{"formula": "ilmenite-type LiNbO3", "xc": "GGA-PBEsol", "energy relative to the P4mm phase [meV atom⁻¹]": -50.32}